{"compound": "Rh₂SbTe₂", "space_group": "P6₃/mmc", "method": "r2SCAN+rVV10", "density of states at the Fermi energy [per eV per atom]": 0.40}
{"compound": "TlCu₃S₃", "space_group": "Pm-3n", "method": "r2SCAN", "ε2 at 3 eV excluding the intraband (Drude) term": 3.4, "ε2 at 5 eV excluding the intraband (Drude) term": 6.4}
{"compound": "Sr₂Pd₄AuBi₃", "space_group": "P-4m2", "method": "r2SCAN+rVV10", "ε2 at 0.5 eV excluding the intraband (Drude) term": 59, "ε2 at 0.75 eV excluding the intraband (Drude) term": 31, "ε2 at 1 eV excluding the intraband (Drude) term": 26, "ε2 at 1.25 eV excluding the intraband (Drude) term": 16, "ε2 at 1.5 eV excluding the intraband (Drude) term": 14, "ε2 at 2 eV excluding the intraband (Drude) term": 13}
{"compound": "La₂ZnPdO₆", "space_group": "P2₁/c", "method": "r2SCAN", "conduction-band effective mass [mₑ]": 1.40}
{"compound": "La4VOSe6", "space_group": "P63mc", "method": "r2SCAN", "total magnetic moment per atom [μB per atom]": 0.0}
{"compound": "Li7Cu2N3", "space_group": "R-3m", "method": "r2SCAN", "nearest-neighbour Cu–N distance [Å]": 1.84, "nearest-neighbour Li–N distance [Å]": 1.86, "shortest Li–Li distance [Å]": 2.10}
{"compound": "C₈H₁₁N₉O₅", "space_group": "P2₁/m", "method": "r2SCAN+rVV10 shifted to the HSE06 gap", "direct absorption edge (α = 1 μm⁻¹) [eV]": 3.10, "computed energy difference ΔE (absorption onset minus band gap) [eV]": 0.12, "direct absorption edge (α = 10 μm⁻¹) [eV]": 3.28, "α at 589 nm (direct transitions only) [per μm]": 0.00, "η_max of an ideal 0.5 μm thick solar cell (direct transitions only) [%]": 3.1}
{"compound": "FePd₆Pt₃", "space_group": "P2₁/m", "method": "r2SCAN", "Fe 3d PDOS per atom integrated over occupied states": 6.3, "normalized first moment of the occupied Fe 3d projected density of states about EF [eV]": -4.02, "Pd 4d PDOS per atom integrated over occupied states": 9.3, "normalized first moment of the occupied Pd 4d projected density of states about EF [eV]": -2.90, "Pt 5d PDOS per atom integrated over occupied states": 9.0, "normalized first moment of the occupied Pt 5d projected density of states about EF [eV]": -2.97}
{"compound": "Sr₃LaBi₄Cu₂O₁₂", "space_group": "P1", "method": "r2SCAN+rVV10", "spin polarization at the Fermi level [%]": 1}
{"compound": "Zr₂TaC₃", "space_group": "I4/mmm", "method": "r2SCAN", "ħω_p [eV]": 5.45, "root mean square (RMS) electron velocity on the Fermi surface [×10⁵ m/s]": 8.19, "product of resistivity and mean free path [×10⁻¹⁶ Ω m²]": 13.6, "minimum unscreened plasma frequency [eV]": 5.36, "maximum plasma frequency [eV]": 5.63, "electrical resistivity times electron mean free path (ρ·λ) for transport along the best axis [×10⁻¹⁶ Ω m²]": 13.0}
{"compound": "Li₂NbO₂N", "space_group": "C2/c", "method": "r2SCAN", "distance to the convex hull [meV atom⁻¹]": 18, "E_coh per atom [eV atom⁻¹]": 5.46, "density [g/cm3]": 4.39}
{"compound": "C14H28CoN2O12", "space_group": "P-1", "method": "r2SCAN+U+rVV10", "magnetization [T]": 0.073}